Simulation summary

TASK predicts that the As_Ga defect near the Al$_{2}$O$_{3}$/In$_{0.5}$Ga$_{0.5}$As(001) interface with cation termination (distance into In$_{0.5}$Ga$_{0.5}$As from interface 1 of 6.5 Å, interface 1 being the upper (001) face of In$_{0.5}$Ga$_{0.5}$As with cation termination, against Al$_{2}$O$_{3}$, neighbours 4 As) (remark: one site in one model; the same calculation in HSE06 missed its lab check) has a defect transition level (+1/0) above E$_{V}$ of In$_{0.5}$Ga$_{0.5}$As of 0.32 eV.